DFT results

| Formula | Space group | lab value | Method | Result |
|---|---|---|---|---|
| demicheleite-(Br) (bismuth thiobromide) | - | density 6.83 g/cm³ (298 K, X-ray) | r²SCAN+rVV10 | D_calc 6.50 g/cm³; cohesive energy (E_coh) 3.02 eV/atom |
| Tl3Cu3Ta2S8 | C2 | - | r2SCAN meta-GGA | D_calc 5.87 g/cm³; formation energy with respect to competing phases -8 meV per atom; cohesive energy (E_coh) 4.38 eV/atom |
| Zn2(NH2)F3 | Cm, no. 8 | - | r²SCAN+rVV10 | enthalpy of formation -1.62 eV/atom |
| KMg4As3 | P4/mmm, no. 123 | - | HSE06 hybrid DFT | calculated smallest valence-to-conduction band separation at the same k-point 1.82 eV |